compound & space group & method & result \\
\hline
CuCoMnF6 & P21, No. 4 & r2SCAN+U & density 4.57 g/cm³; energy above competing phases 57 meV/atom \\
cubic TaBe$_{2}$ & Fd$\bar{3}$m, #227 & r²SCAN & volume 11.5 Å³/atom \\